Calculated properties

Formula; Symmetry; Functional; Result
Rb2CaCdSb2; Ibam; r²SCAN+rVV10; "n(Rb 4p) per atom summed over filled states 6.0; occupied Rb 4p band center relative to the valence band maximum -11.75 eV; n(Cd 4d) per atom summed over filled states 10; occupied Cd 4d band center relative to the valence band maximum -8.31 eV; n(Sb 5s) per atom summed over filled states 1.8; occupied Sb 5s band center relative to the valence band maximum -8.02 eV"
Ba6CeO8; Fm-3m; DFT-r2SCAN; "n(O 2p) per atom summed over filled states 5.2; occupied O 2p band center relative to the valence band maximum -0.99 eV"
ScCu2; I4/mmm; DFT-r2SCAN; "n(Sc 3d) per atom summed over filled states 2.1; Sc 3d-band center vs. E_F (occupied states) -2.12 eV; n(Cu 3d) per atom summed over filled states 9.7; Cu 3d-band center vs. E_F (occupied states) -3.25 eV"
C16H15ClN2OS; P-1; r²SCAN+rVV10; "n(N 2p) per atom summed over filled states 3.6; occupied N 2p band center relative to the valence band maximum -6.29 eV; n(S 3p) per atom summed over filled states 4.4; occupied S 3p band center relative to the valence band maximum -1.34 eV; n(Cl 3p) per atom summed over filled states 5.1; occupied Cl 3p band center relative to the valence band maximum -3.40 eV"
Cs4Sb2Se5; Cm; r²SCAN+rVV10; "n(Cs 5p) per atom summed over filled states 6.0; occupied Cs 5p band center relative to the valence band maximum -8.07 eV; n(Sb 5s) per atom summed over filled states 1.7; occupied Sb 5s band center relative to the valence band maximum -8.51 eV; n(Sb 5p) per atom summed over filled states 2.7; n(Se 4p) per atom summed over filled states 4.9"
Ni3Sb5Te; P2/m; DFT-r2SCAN; "n(Ni 3d) per atom summed over filled states 8.9; Ni 3d-band center vs. E_F (occupied states) -2.51 eV; n(Sb 5s) per atom summed over filled states 1.8; Sb 5s-band center vs. E_F (occupied states) -9.49 eV; n(Sb 5p) per atom summed over filled states 3.3; Sb 5p-band center vs. E_F (occupied states) -3.43 eV"
CsTlY2S4; P-6m2; r²SCAN+rVV10; "n(S 3p) per atom summed over filled states 4.8; occupied S 3p band center relative to the valence band maximum -2.00 eV"
HfCoGa5; P4/mmm; DFT-r2SCAN; "n(Ga 4p) per atom summed over filled states 2.1; Ga 4p-band center vs. E_F (occupied states) -4.43 eV"
CaSi(PO4)2; C2/m; DFT-r2SCAN; "n(Si 3p) per atom summed over filled states 1.0; occupied Si 3p band center relative to the valence band maximum -7.38 eV; n(P 3p) per atom summed over filled states 1.1; occupied P 3p band center relative to the valence band maximum -5.66 eV; n(O 2p) per atom summed over filled states 5.1; occupied O 2p band center relative to the valence band maximum -3.24 eV"
Cs2RhU3O12; R-3m; DFT-r2SCAN; "n(Cs 5p) per atom summed over filled states 5.9; occupied Cs 5p band center relative to the valence band maximum -7.32 eV; n(Rh 4d) per atom summed over filled states 6.8; occupied Rh 4d band center relative to the valence band maximum -3.24 eV; n(U 6d) per atom summed over filled states 1.7; occupied U 6d band center relative to the valence band maximum -3.86 eV"
VCr3; Immm; DFT-r2SCAN; "n(V 3d) per atom summed over filled states 3.9; V 3d-band center vs. E_F (occupied states) -1.44 eV; n(Cr 3d) per atom summed over filled states 5.1; Cr 3d-band center vs. E_F (occupied states) -1.83 eV"
SnSbBS4; P21; r²SCAN+rVV10; "n(B 2p) per atom summed over filled states 2.3; n(S 3p) per atom summed over filled states 4.5; occupied S 3p band center relative to the valence band maximum -2.89 eV"
YTiZn2; P4/mmm; DFT-r2SCAN; "n(Y 4d) per atom summed over filled states 2.6; Y 4d-band center vs. E_F (occupied states) -1.78 eV; n(Ti 3d) per atom summed over filled states 3.1; Ti 3d-band center vs. E_F (occupied states) -1.26 eV; n(Zn 3d) per atom summed over filled states 9.9; Zn 3d-band center vs. E_F (occupied states) -7.21 eV"
MnAl2I8; C2/m; r²SCAN+U+rVV10; "n(Mn 3d) per atom summed over filled states 5.3; occupied Mn 3d band center relative to the valence band maximum -3.82 eV; n(Al 3p) per atom summed over filled states 1.8; n(I 5p) per atom summed over filled states 5.3; occupied I 5p band center relative to the valence band maximum -1.58 eV"
Mg2InGa5; Pbam; DFT-r2SCAN; "n(Ga 4p) per atom summed over filled states 2.2; Ga 4p-band center vs. E_F (occupied states) -3.80 eV"
CsCuMn2Cl8; P-3; r²SCAN+U+rVV10; "n(Cs 5p) per atom summed over filled states 6.0; occupied Cs 5p band center relative to the valence band maximum -6.11 eV; n(Cu 3d) per atom summed over filled states 9.2; occupied Cu 3d band center relative to the valence band maximum -3.28 eV; n(Mn 3d) per atom summed over filled states 5.2; occupied Mn 3d band center relative to the valence band maximum -2.83 eV"